SnSb2O6 (space group R3), +1.5% uniaxial strain along [11-20] by LDA => electron effective mass 1.36 m_e
AlB$_7$P$_8$ (space group Fmm2, #42) by r2SCAN+rVV10 => electron effective mass 0.30 m_e
WMo3S3Se5 (space group P3m1), +1.5% biaxial strain in the (0001) plane by GFN1-xTB (tight binding) => electron effective mass 0.87 m_e
SnGe$_2$O$_6$ (space group C222, #21) by PBE => electron effective mass 0.38 m_e
alpha-Hg2MoO4 (space group C2/c) by r2SCAN+rVV10 => electron effective mass 0.60 m_e
YAgSTe (space group Pmm2, #25) by PBEsol (remark: doubtful: the gap is so narrow that the bands may be inverted) => electron effective mass 0.42 m_e
wurtzite-derived MgGeN$_2$ by PBE => electron effective mass 0.25 m_e
ordered In$_{0.4}$Ga$_{0.2}$Al$_{0.4}$P (space group Cm, #8), +2.25% (100) biaxial strain, out-of-plane dimension fixed by optB88-vdW (remark: doubtful) => electron effective mass 0.12 m_e
MoSeTe (space group P-6m2), +0.75% biaxial strain in the (0001) plane by PBEsol (remark: doubtful: the gap is so narrow that the bands may be inverted) => electron effective mass 0.67 m_e
Pb2HfSnO6 (space group P4/mmm), at 20 GPa by revTPSS (remark: doubtful) => electron effective mass 0.25 m_e
ordered Hf$_{0.5}$Ti$_{0.5}$O$_2$ (space group I-4m2, #119) by PBE => electron effective mass 0.82 m_e
ordered Hf$_{0.25}$Zr$_{0.25}$Ti$_{0.5}$O$_2$ (space group Pm, #6), ε_[001] = +1%, uniaxial by RPBE => electron effective mass 1.03 m_e